Computed values

Crystal	Space group	System	Functional	Remark	Result	experimental value
Sr₂Hf₃O₈	C2/m	-	HSE06	-	calculated least direct gap 6.17 eV	-
TiPtAl (101̄2)	P6₃/mmc	-	GGA-PBEsol	-	work function 4.41 eV	-
Ag2HgO2	P43212	-	HISS	-	calculated band gap by HISS 1.92 eV; calculated excess of the least direct gap over the band gap by HISS 0.00 eV	-
Ti₇Sn₃O₂₀ (100)	Cmmm	-	r²SCAN	-	semilocal ionisation energy 7.45 eV; semilocal electron affinity 5.34 eV	-
Ta₅Mo₄Fe	P4/mmm	-	r²SCAN	the magnetic order is undecided	magnetic moment 0.00 μB per atom	-
Y₂FeC₄	Ibam	-	r²SCAN	-	density 5.19 g/cm³; energy above competing phases 6 meV/atom; cohesive energy 6.54 eV/atom; states at Fermi level 0.03 per eV per atom	-
AgCuAl₂S₄ (110)	I4̄	-	r²SCAN	-	surface energy 0.79 J/m²	-
Hg₈Cd₇MoTe₈S₈	P1	-	r2SCAN+rVV10	-	density 6.62 g/cm³; energy above competing phases 187 meV/atom; cohesive energy 2.36 eV/atom; states at Fermi level 0.00 per eV per atom	-
CoSbSe	P2/m	-	r²SCAN	-	density 7.62 g/cm³; energy above competing phases 122 meV/atom; cohesive energy 3.44 eV/atom; states at Fermi level 0.44 per eV per atom	CoSbSe (marcasite type, Pnnm): density = 7.68 g/cm³ (298 K, X-ray density)
ordered In₀.₉₃₇₅Ga₀.₀₆₂₅Sb	Cm	-	r2SCAN+rVV10	-	density 5.65 g/cm³; energy above competing phases 13 meV/atom; cohesive energy 2.91 eV/atom	-
Ag₂BeSiS₄	I4̄	chlorine interstitial (Clᵢ)	the study of a defect (r2SCAN, against HSE06's band edges)	-	defect's formation energy in mid-gap, under the growth that favours it 2.73 eV; interstitial's formation energy in mid-gap, from its element 1.48 eV	-
Y₂NiIr₃ (202̄5)	R3̄m	non-spin-polarized	r²SCAN	-	surface energy 1.97 J/m²	-